{"compound": "CaGa2 (11-20)", "space_group": "P63/mmc", "system": "film thickness 6.8 Å", "method": "GGA-PBE", "specific surface energy [J/m^2]": 0.8}
{"compound": "In2TeSe", "space_group": "R3m", "system": "sheet, 2 layers", "method": "PBE+D4", "remark": "doubtful", "IP [eV]": 5.1}
{"compound": "Al3In", "space_group": "I4/mmm", "method": "r²SCAN", "electronic density of states near the Fermi level (within about 0.2 eV) [states/eV per atom]": 0.384, "⟨v_F⟩ [10⁵ m/s]": 15.34}
{"compound": "Fe5CoNi4", "space_group": "P2/m", "method": "GGA-PBEsol", "shortest nearest-neighbor distance [Å]": 2.461}
{"compound": "WVS2Se2", "space_group": "P3m1", "system": "neutral Se-on-S antisite (next to 3 V), 24-atom cell", "method": "PBE+D3(BJ)", "electronic density of states near the Fermi level (within about 0.4 eV) [states/eV per atom]": 0.292, "spin polarization P close to the Fermi level [%]": -17.75, "total magnetization of the cell [Bohr magnetons]": 3.246, "largest atomic spin magnetic moment [Bohr magnetons]": 0.675}
{"compound": "PbSnSSe", "space_group": "R3m", "method": "GGA-PBEsol", "a-axis lattice constant [Å]": 4.191, "c [Å]": 20.51}
{"compound": "Sb4SeTe5", "space_group": "Cm", "method": "HSE06@PBE", "theoretical VBM–CBM gap [eV]": 0.5}
{"compound": "PdNiGe2 (100)", "space_group": "Pmn21", "system": "film thickness 7.0 Å", "method": "PET-OMat-S (machine-learned potential)", "specific surface energy [J/m^2]": 1.1}
{"compound": "cadmium sulphide (11-20)", "space_group": "P63/mmc", "system": "film thickness 15.3 Å", "method": "r2SCAN+D3(BJ)", "remark": "doubtful: it includes the strain energy of another functional's geometry", "specific surface energy [J/m^2]": 0.7}
{"compound": "rhombohedral antimony(III) telluride", "system": "Bi(Te) (3-fold site), doped with 16.7% bismuth and biaxially strained by +3% in the (0001) plane", "method": "LDA", "theoretical HOMO-LUMO energy gap ΔE_HL [eV]": 0.000}
{"compound": "TaNb3P4", "space_group": "Pmm2", "system": "neutral V(Ta), calculated in a cell of 32 atoms", "method": "GGA-PBE", "remark": "doubtful: the moment doesn't fit the electron count, so bands are partly filled on this k-mesh", "total magnetization of the cell [Bohr magnetons]": 0.736, "largest atomic spin magnetic moment [Bohr magnetons]": 0.065}
{"compound": "La2In9Ga3", "space_group": "Cm", "method": "revPBE", "remark": "doubtful", "electronic density of states near the Fermi level (within about 0.4 eV) [states/eV per atom]": 0.234}